Calculated properties

Q: What does r2SCAN + one-dimensional multiphonon theory with HSE06 coupling give for Mn replacing Zn (Mn_Zn) in ZnO (net spin 3 μB at charge +2 and 4 μB at charge +1) (remark: one charge would lose its carrier to a band; such values missed their lab check badly, and real capture can be far faster)?
A: The direct multiphonon capture cross-section at 300 K (hole capture at charge +1) is 1.3e-22 cm².

Q: What does HSE06 + one-dimensional multiphonon theory give for Pt replacing Ga (Pt_Ga) in GaAs (net spin 1 μB at charge 0 and 0 μB at charge -1) (remark: the spin is unsure; a lower electronic state was found; from an extrapolated curve; other routes probably dominate; such values missed their lab check badly, and real capture can be far faster)?
A: The direct multiphonon capture cross-section at 300 K (hole capture at charge -1) is 3.5e-18 cm², the direct multiphonon capture cross-section at 150 K (hole capture at charge -1) is 6.8e-21 cm², the direct multiphonon capture cross-section at 450 K (hole capture at charge -1) is 6.5e-17 cm², the direct multiphonon capture coefficient at 300 K (hole capture at charge -1) is 5.3e-11 cm³/s and the activation energy of the capture cross-section near 300 K (hole capture at charge -1) is 0.21 eV.

Q: What does r2SCAN + one-dimensional multiphonon theory with HSE06 coupling give for the In vacancy (V_In) in InGaZnO4 in P2/m (with its cations ordered, on the In site with 6 O neighbours at a mean 2.19 Å, net spin 1 μB at charge -2 and 0 μB at charge -3) (remark: from an extrapolated curve; near or past the s-wave limit, so it only shows fast capture; such values missed their lab check badly, and real capture can be far faster)?
A: The direct multiphonon capture cross-section at 300 K (hole capture at charge -3) is 9e-15 cm².

Q: What does HISS + one-dimensional multiphonon theory with HSE06 coupling give for interstitial C (C_i) in alpha-quartz SiO2 in P3_221 (net spin 1 μB at charge +1 and 0 μB at charge 0) (remark: one charge is never the lowest (negative U); the same atoms are lower as another defect; such values missed their lab check badly, and real capture can be far faster)?
A: The direct multiphonon capture cross-section at 300 K (hole capture at charge 0) is 1e-21 cm².

Q: What does r2SCAN + one-dimensional multiphonon theory with HSE06 coupling give for Pd replacing Si (Pd_Si) in beta-Si3N4 (net spin 3 μB at charge -1 and 2 μB at charge -2) (remark: the spin is unsure; from an extrapolated curve; other routes probably dominate; such values missed their lab check badly, and real capture can be far faster)?
A: The direct multiphonon capture cross-section at 300 K (hole capture at charge -2) is 2e-20 cm².

Q: What does r2SCAN + one-dimensional multiphonon theory with HSE06 coupling give for a complex of interstitial H and interstitial H (H_i–H_i) in m-HfO2 (net spin 1 μB at charge -1 and 0 μB at charge -2, in a metastable form at charge -2) (remark: one charge is never the lowest (negative U); the pair isn't bound at some charges; one vibration describes it poorly; the carrier changes its orbital on the way; from an extrapolated curve; such values missed their lab check badly, and real capture can be far faster)?
A: The direct multiphonon capture cross-section at 300 K (electron capture at charge -1) is 5.1e-18 cm².

Q: What does HISS + one-dimensional multiphonon theory with HSE06 coupling give for Ca on Si's site in 4H-SiC in P63mc (on the quasi-cubic site of Si, net spin 1 μB at charge -1 and 0 μB at charge -2) (remark: from an extrapolated curve; other routes probably dominate; depends on where the coupling is taken; such values missed their lab check badly, and real capture can be far faster)?
A: The direct multiphonon capture cross-section at 300 K (hole capture at charge -2) is 3e-19 cm².

Q: What does HSE06 + one-dimensional multiphonon theory give for Rh replacing Al (Rh_Al) in alpha-Al2O3 (net spin 1 μB at charge +1 and 0 μB at charge 0) (remark: depends on where the coupling is taken; such values missed their lab check badly, and real capture can be far faster)?
A: The direct multiphonon capture cross-section at 300 K (hole capture at charge 0) is 3.2e-17 cm², the direct multiphonon capture cross-section at 150 K (hole capture at charge 0) is 4.2e-17 cm², the direct multiphonon capture cross-section at 450 K (hole capture at charge 0) is 3.1e-17 cm², the direct multiphonon capture coefficient at 300 K (hole capture at charge 0) is 2.6e-10 cm³/s and the activation energy of the capture cross-section near 300 K (hole capture at charge 0) is -0.01 eV.

Q: What does HSE06 + one-dimensional multiphonon theory give for interstitial Ir (Ir_i) in GaN (net spin 1 μB at charge +2 and 0 μB at charge +1) (remark: one charge is never the lowest (negative U); other routes probably dominate; depends on where the coupling is taken; such values missed their lab check badly, and real capture can be far faster)?
A: The direct multiphonon capture cross-section at 300 K (hole capture at charge +1) is 9.2e-20 cm², the direct multiphonon capture cross-section at 150 K (hole capture at charge +1) is 1.5e-20 cm², the direct multiphonon capture cross-section at 450 K (hole capture at charge +1) is 2.4e-19 cm², the direct multiphonon capture coefficient at 300 K (hole capture at charge +1) is 9.3e-13 cm³/s and the activation energy of the capture cross-section near 300 K (hole capture at charge +1) is 0.06 eV.

Q: What does HISS + one-dimensional multiphonon theory with HSE06 coupling give for B on Si's site next to a vacancy of Si in diamond cubic Si in Fd-3m (net spin 1 μB at charge 0 and 2 μB at charge -1) (remark: the spin is unsure; the carrier changes its orbital on the way; from an extrapolated curve; other routes probably dominate; such values missed their lab check badly, and real capture can be far faster)?
A: The direct multiphonon capture cross-section at 300 K (hole capture at charge -1) is 1.7e-22 cm².

Q: What does r2SCAN + one-dimensional multiphonon theory with HSE06 coupling give for Ru replacing Zr (Ru_Zr) in baddeleyite (ZrO2) (net spin 1 μB at charge -1 and 0 μB at charge -2) (remark: depends on where the coupling is taken; such values missed their lab check badly, and real capture can be far faster)?
A: The direct multiphonon capture cross-section at 300 K (electron capture at charge -1) is 7.6e-20 cm².

Q: What does HISS + one-dimensional multiphonon theory with HSE06 coupling give for interstitial N (N_i) in β-Ga2O3 in C2/m (net spin 2 μB at charge +1 and 1 μB at charge 0, in a metastable form at charge +1) (remark: the host also self-traps holes; such values missed their lab check badly, and real capture can be far faster)?
A: The direct multiphonon capture cross-section at 300 K (hole capture at charge 0) is 1.7e-18 cm².